First-principles data

Crystal  Symmetry  Case  Theory  Remark  Result
Ga<sub>2</sub>AlSbTe<sub>3</sub>  Cm, #8  -  DFT (r2SCAN)  without LO-TO splitting  highest optical phonon frequency at Γ 360 1/cm
Y2LuAlO6  R-3  +2% biaxial strain in the (10-10) plane, other dimensions held  DFT (r2SCAN)  -  static dielectric constant ε<sub>0</sub> 18
Sn<sub>2</sub>SeTe  P4/nmm, #129  cell parameters taken from Pb<sub>2</sub>SeTe  hybrid DFT (HSE06)  -  theoretical direct band gap 0.558 eV
CdRuPdIn  F-43m  -  DFT (r2SCAN)  -  ΔE<sub>f</sub> -0.2 eV per atom
Cu2Ga2STe3  C2  +1% biaxial strain in the (001) plane  hybrid DFT (HSE06)  without LO-TO splitting  highest optical phonon frequency at Γ 303 1/cm
MnRu<sub>2</sub>Sb  R-3m, #166  -  CHGNet 0.3.0 (machine-learned potential)  -  average volume per atom 15 Å³/atom
BaZnCu  P-6m2, #187  -  DFT-PBEsol  -  resistivity ρ at 300 K 21 μΩ·cm
TiPd<sub>5</sub>Sb  P4/mmm, #123  -  hybrid DFT (HSE06)  -  average volume per atom 17 Å³/atom
PtTiCu2  Cmmm  -  HISS  -  theoretical E<sub>g</sub> 0.0 eV
TlLiMg<sub>3</sub>O<sub>4</sub>  Cm, #8  -  DFT (LDA)  -  ΔE<sub>f</sub> -2.4 eV per atom
MgZnY4O8  F-43m  -  DFT-PBEsol  -  ΔE<sub>f</sub> -3.0 eV per atom
Rb<sub>2</sub>HgTe  Fm-3m, #225  -  DFT-PBEsol  without LO-TO splitting  highest optical phonon frequency at Γ 83 1/cm